monoclinic HfO2 (space group No. 14), W at an interstitial site, total spin moment of 1 μB in the -3 charge state and 0 μB in the -4 charge state by HSE06 (remark: one charge is never the lowest (negative U)) -> E(3-/4-) - E_VBM 5.37 eV, E_CBM - E(3-/4-) 0.35 eV
V_O–F complex near the interface of Al2O3 with In-terminated InP(001), 0.1 Å into the amorphous Al2O3 from interface 1, the upper cation-terminated (001) face of InP against Al2O3 by HSE06 (remark: one site in one model; includes a wider rearrangement of the stack; a lower structure may be missing; not checked against measurements) -> binding energy relative to an isolated F atom (positive if bound) with the Fermi level at the valence band maximum of InP 6.25 eV